First-principles data

We ran r²SCAN on the (02-21) surface of Li6Mg (R-3) and found that its surface energy per unit area is 0.59 J/m2. When triclinic Bi3NbO7(010) surface (P-1, No. 2) is calculated with r²SCAN+rVV10, the surface energy per unit area is 0.71 J/m2. When hexagonal CaBeGe(10-12) surface (P-6m2, No. 187) is calculated with r²SCAN, the surface energy per unit area is 1.16 J/m2. When the (012) surface of CrP2O7 (P21) is calculated with r²SCAN (remark: may be polar), the surface energy per unit area is 0.91 J/m2. We ran r²SCAN on a (212) slab of orthorhombic BiMg2O2(PO4) (Pnma, No. 62) and found that its surface energy per unit area is 0.92 J/m2. When orthorhombic Sr3Cu4Ge4(017) surface (Immm, No. 71) is calculated with r²SCAN, the surface energy per unit area is 0.82 J/m2. We ran r²SCAN+rVV10 on rhombohedral Sb3Te2(01-18) surface (R-3m, No. 166) and found that its surface energy per unit area is 0.40 J/m2. We ran r²SCAN on rutile PbO2(210) surface and found that its surface energy per unit area is 1.01 J/m2.